Computed values

Calculations on Si-site In (InSi) (site 5 of 5) in PtNi3Si5 (space group P3m1) (1 in 20) with r²SCAN yield a unit-cell parameter a of 3.788 Å, a cell length c of 9.879 Å, an average nearest-neighbor distance at the 4-coordinate dopant site of 2.454 Å and a ΔV_atom/V_atom of 2.206 %.
With r²SCAN, we obtain for In-site Ge (GeIn) in indium monobismuthide (InBi) (space group P-6m2) (1 in 18) a unit-cell parameter a of 3.446 Å, a cell length c of 5.757 Å, an average nearest-neighbor distance at the 12-coordinate dopant site of 3.357 Å and a ΔV_atom/V_atom of 0.370 %.
With r²SCAN, we obtain for Li2MgI4 (space group Cmmm) a unit-cell parameter a of 8.553 Å, a lattice constant b of 12.04 Å and a cell length c of 4.220 Å.
Calculations on Pt-site Au (AuPt) in Pt2Ni3 (space group R-3m) (7.14% Au) with PBEsol yield a unit-cell parameter a of 2.655 Å, a cell length c of 31.06 Å, an average nearest-neighbor distance at the 12-coordinate dopant site of 2.658 Å and a ΔV_atom/V_atom of 0.468 %.